First-principles data

Compound & Symmetry & observed & Functional & Result \\
\hline
Na3CuH4 & No. 31 & - & r2SCAN meta-GGA & calculated smallest valence-to-conduction band separation at the same k-point 2.43 eV \\
AgF & No. 139 & AgF (Fm-3m): smallest direct gap 4.63 eV (single crystal, direct transition at zone centre); AgF (rocksalt, Fm-3m): band gap 2.8 eV (indirect) & HSE06 hybrid DFT & calculated smallest valence-to-conduction band separation at the same k-point 2.67 eV; calculated band gap with SOC 1.03 eV; calculated spin-orbit-corrected direct band-gap energy 2.57 eV \\
CsRbS & No. 129 & - & HSE06 hybrid DFT & calculated smallest valence-to-conduction band separation at the same k-point 2.98 eV; calculated band gap with SOC 2.95 eV \\
NaBiTe2 & No. 166 & - & HSE06 hybrid DFT & calculated smallest valence-to-conduction band separation at the same k-point 1.85 eV; calculated band gap with SOC 0.76 eV; calculated spin-orbit-corrected direct band-gap energy 0.85 eV \\
C15H9Cl2NO3 & No. 2 & - & HSE06 hybrid DFT & calculated smallest valence-to-conduction band separation at the same k-point 2.90 eV; calculated band gap with SOC 2.71 eV \\
AgCrTiSe4 & No. 46 & - & r2SCAN meta-GGA & calculated smallest valence-to-conduction band separation at the same k-point 0.22 eV \\
Rb2BaThSe4 & No. 10 & - & r²SCAN+rVV10 & calculated smallest valence-to-conduction band separation at the same k-point 2.29 eV; calculated band gap with SOC 2.22 eV \\
KTlS3 & No. 36 & - & HSE06 hybrid DFT & calculated smallest valence-to-conduction band separation at the same k-point 1.68 eV; calculated band gap with SOC 1.41 eV; calculated spin-orbit-corrected direct band-gap energy 1.44 eV \\
RbYBe2Br8 & R-3 & - & HSE06 hybrid DFT & calculated smallest valence-to-conduction band separation at the same k-point 4.36 eV; calculated band gap with SOC 4.30 eV \\
Na3MoCl6 & No. 163 & - & HSE06 hybrid DFT & calculated smallest valence-to-conduction band separation at the same k-point 4.06 eV \\
TlMgBr2Cl & No. 123 & - & HSE06 hybrid DFT & calculated smallest valence-to-conduction band separation at the same k-point 4.41 eV; calculated band gap with SOC 4.00 eV; calculated spin-orbit-corrected direct band-gap energy 4.05 eV \\
scheelite LiEuF4 & - & - & HSE06 hybrid DFT & calculated smallest valence-to-conduction band separation at the same k-point 5.43 eV \\